Simulation summary

C28H10F8Se4 [P21/c] by r²SCAN+D3(BJ)+SOC (remark: doubtful) → directional harmonic mean hole mass ⟨1/m_h*⟩⁻¹ 2.041 m_e
Li₂MgZnN₂ [R3m, rhombohedral] by DFT (PBEsol) → directional harmonic mean hole mass ⟨1/m_h*⟩⁻¹ 0.463 m_e, polycrystalline shear modulus in the Voigt-Reuss-Hill approximation 86.71 GPa, Young's modulus (Voigt–Reuss–Hill average) 206.6 GPa, elastic stiffness c11 223.6 GPa, elastic stiffness c12 49.42 GPa
CuAgN₂C₂O₂ [P-1, triclinic], ordered, space group P-1, 100% unlike pairs by r²SCAN+D3(BJ) → directional harmonic mean hole mass ⟨1/m_h*⟩⁻¹ 1.442 m_e, total-energy difference E − E(ordered C2/m) -11.53 meV/atom
Ag₂HgSiSTe₃ [Cm, monoclinic] by r²SCAN+D4 → directional harmonic mean hole mass ⟨1/m_h*⟩⁻¹ 0.229 m_e